First-principles data

Calculations on a neutral vacant Sr site (Va_Sr) in Ag2 Mg3 Sr1 (P6/mmm) (36-atom cell) with HSE06 yield a density of states within about 0.4 eV of the Fermi level of 0.432 states/eV per atom.
Calculations on an Al dopant on a Ga site (Al_Ga) in Ba2 Ga1 Sn6 (Fm-3m) (1 in 4) with PET-MAD-S 1.6 (machine-learned potential) yield a substitution energy of 0.26 eV.
With LDA, we obtain for a (11-20)-oriented slab of Au1 Ga1 Zr1 (about 9 Å thick, with Cu for the outermost Au) a density of states within about 0.2 eV of the Fermi level of 0.920 states/eV per atom.
Calculations on ordered TlCl0.6Br0.4 (010) (C2/m) (6.6 Å film) with HSE06 yield a mean distance to the nearest neighbour of 3.012 Å, a distance between the film's outermost nuclei of 5.917 Å and a shortest distance between two atoms of 2.944 Å.
Calculations on the (010) surface of Ti2TaMo6 (C2/m) (13.2 Å film) with HSE06 yield a work function of 4.75 eV.
Calculations on Au1 Ir1 Ti1 (100) (C2/m) (13.1 Å film) with GAM yield a density of states within about 0.2 eV of the Fermi level of 0.929 states/eV per atom.
With HSE06, we obtain for a Pb dopant on an Al site (Pb_Al) (site 1 of 3) in Al4 Au3 Mg1 Sr2 (C222) (1 in 12) a density of states within about 0.4 eV of the Fermi level of 0.402 states/eV per atom.
Calculations on neutral antisite In on the Ba sublattice (In_Ba) in Ba1 Cu2 In1 S4 (I-42m) (32-atom cell) with r2SCAN (remark: doubtful: the average over energy may be far from the value at the Fermi level itself, and can even change the other way) yield a density of states within about 0.4 eV of the Fermi level of 0.338 states/eV per atom.
Calculations on MgScCu4 (F-43m) with r2SCAN yield a density of states within about 0.4 eV of the Fermi level of 0.479 states/eV per atom.
Calculations on the (100) surface of YZrGe (P4/nmm) (16.5 Å film) with HSE06 yield a density of states within about 0.2 eV of the Fermi level of 0.670 states/eV per atom.
Calculations on Mg2 Pb3 S3 Se2 (11-20) (R3m) (6.0 Å film) with AM05 (remark: doubtful: it includes the strain energy of another functional's geometry) yield a surface energy of 0.62 J/m2.
With r2SCAN, we obtain for the (010) surface of Cd3HgSeTe3 (Cm) (9.1 Å film) an electron affinity of 4.09 eV.